Q: What does ωB97M-V/C-PCM//B3LYP-D4 give for H3PO4 attack on a NbO(OH)2-ONbO(OH)2 cluster representing Nb2O5 with Nb–O bond rupture in aqueous medium (3 additional explicit water molecules, 1 M etchant, pathway in which the metal first binds the incoming group) (remark: this method missed its lab check; the change with temperature is unreliable; the metal has fewer neighbors than in many solids, so may react far more easily than its film; the metal may hold too few waters; ωB97M-V's barriers on metals are below measured ones; forms with a further bridge, which can be much lower, were left out)?
A: The log10 of the per-bond transition state theory rate in s⁻¹ at 80 °C in 1 M etchant is 8.0 and the log10 of the per-bond transition state theory rate in s⁻¹ at 160 °C in 1 M etchant is 8.8.

Q: What does r2SCAN-D4/SMD//B3LYP-D4 give for aqueous H$_2$O$_2$/F⁻ oxidation of the Si-Ge bond in a Si(OH)$_3$-GeH$_3$ cluster representing SiGe (stepwise oxidation mechanism, with 3 additional explicit waters, etchant as a preformed complex at 1 M) (remark: this method missed its lab check; the change with temperature is unreliable; ωB97M-V's barriers for Ge and SiGe are far above those from measured etch rates)?
A: The per-bond log10 TST rate (rate in s⁻¹) for 1 M preassociated etchant at T = 80 °C is 7.1.